{"compound": "BaCaN4", "space_group": "C2, monoclinic", "method": "r²SCAN", "theoretical energy gap [eV]": 0.0}
{"compound": "Ba2PI", "space_group": "R-3m, rhombohedral", "method": "HSE12+SOC", "theoretical energy gap [eV]": 2.2}
{"compound": "MnFe3Co", "space_group": "Imm2, orthorhombic", "system": "(110) slab, 6.0 Å thick film", "method": "PBEsol+DMFT", "theoretical energy gap [eV]": 0.0}
{"compound": "PdNi3", "space_group": "P4/mmm, tetragonal", "system": "(110) slab, 3.6 Å thick film", "method": "mBEEF", "theoretical energy gap [eV]": 0.0}
{"compound": "LaPtGe3", "space_group": "P2/m", "system": "(100) surface, 12.7 Å film", "method": "GGA-PBEsol", "theoretical energy gap [eV]": 0.0}
{"compound": "PdSeI2", "space_group": "P-1, triclinic", "system": "(010) slab, 6.3 Å thick film", "method": "HSE", "theoretical energy gap [eV]": 0.0}
{"compound": "K2VCl3F", "space_group": "Immm, orthorhombic", "system": "(010) slab, 7.3 Å thick film", "method": "HSE12s", "remark": "not the ground state", "theoretical energy gap [eV]": 3.4}
{"compound": "Mg3RhPt2In3", "space_group": "P-62m", "system": "(10-10) surface, 20.0 Å film", "method": "GGA-PBEsol", "theoretical energy gap [eV]": 0.0}
{"compound": "KBiSeTe", "space_group": "R3m", "method": "GAM", "theoretical energy gap [eV]": 1.1}
{"compound": "Ca3Pd2As4", "space_group": "C2/m, monoclinic", "system": "(001) slab, 16.1 Å thick film", "method": "HSE12s+SOC", "theoretical energy gap [eV]": 0.0}
{"compound": "AuCrTe2", "space_group": "R-3m, rhombohedral", "system": "(11-20) slab, 3.9 Å thick film", "method": "HSE", "theoretical energy gap [eV]": 0.0}
{"compound": "La2CuSi", "space_group": "R3m", "system": "(11-20) surface, 8.4 Å film", "method": "GGA-PBEsol", "theoretical energy gap [eV]": 0.0}
{"compound": "Mg2PbS3", "space_group": "P-3m1", "system": "(11-20) surface, 7.6 Å film", "method": "r²SCAN", "theoretical energy gap [eV]": 2.0}
{"compound": "Hg3ZnTe4", "space_group": "R3m, rhombohedral", "method": "HSE", "theoretical energy gap [eV]": 0.3}
{"compound": "CoPdZn2", "space_group": "P4/mmm", "method": "GGA-PBEsol", "theoretical energy gap [eV]": 0.0}
{"compound": "Sc3Ir2Cu", "space_group": "P4/mmm, tetragonal", "system": "(110) slab, 6.7 Å thick film", "method": "HSE03+SOC", "theoretical energy gap [eV]": 0.0}
{"compound": "MoRh2Zn", "space_group": "P4/mmm, tetragonal", "method": "r2SCAN+rVV10", "theoretical energy gap [eV]": 0.0}
{"compound": "Ag2HfCl6", "space_group": "P-31m, trigonal", "system": "ultrathin sheet, N = 2 layers", "method": "optB88-vdW", "theoretical energy gap [eV]": 2.6}
{"compound": "magnesium acetylide", "space_group": "P42/mnm, tetragonal", "system": "(110) slab, 8.3 Å thick film", "method": "LDA", "theoretical energy gap [eV]": 2.5}
{"compound": "HfPtPdCu", "space_group": "I-4m2, tetragonal", "method": "LDA", "theoretical energy gap [eV]": 0.0}
{"compound": "La4Sn2O", "space_group": "I4/mmm, tetragonal", "system": "(100) slab, 4.8 Å thick film", "method": "HSE12s", "theoretical energy gap [eV]": 0.0}
{"compound": "Ag4Cu", "space_group": "P4/mmm, tetragonal", "system": "(110) slab, 8.1 Å thick film", "method": "LDA (VWN)", "theoretical energy gap [eV]": 0.0}
{"compound": "BaYCuSe3", "space_group": "P21/m, monoclinic", "system": "(010) slab, 8.2 Å thick film", "method": "GGA-PBEsol", "theoretical energy gap [eV]": 1.6}
{"compound": "SrCa2Te3", "space_group": "Immm", "system": "(001) surface, 20.4 Å film", "method": "HSE", "theoretical energy gap [eV]": 2.0}
{"compound": "Hf2FeIn", "space_group": "P4/mmm", "system": "(110) surface, 4.3 Å film", "method": "HSE", "theoretical energy gap [eV]": 0.0}
{"compound": "Ti2TaAl9", "space_group": "C2/m, monoclinic", "system": "(100) slab, 20.5 Å thick film", "method": "HSE", "theoretical energy gap [eV]": 0.0}
{"compound": "Ta2MoCo9", "space_group": "P-3m1, trigonal", "method": "r²SCAN", "theoretical energy gap [eV]": 0.0}
{"compound": "In3Ga2As4Sb", "space_group": "Cm, monoclinic", "method": "r²SCAN", "theoretical energy gap [eV]": 0.0}
{"compound": "Sr2GeNAs", "space_group": "P21/m", "system": "(010) surface, 3.9 Å film", "method": "r²SCAN", "theoretical energy gap [eV]": 0.9}
{"compound": "Pb6S5Te", "space_group": "P2/m, monoclinic", "system": "(110) slab, 11.0 Å thick film", "method": "LDA", "theoretical energy gap [eV]": 0.7}
{"compound": "Pd5Sn", "space_group": "C2/m, monoclinic", "system": "(100) slab, 8.3 Å thick film", "method": "HSEsol", "theoretical energy gap [eV]": 0.0}
{"compound": "La2AgCu", "space_group": "Pmn21, orthorhombic", "system": "(100) slab, 4.7 Å thick film", "method": "HSE", "theoretical energy gap [eV]": 0.0}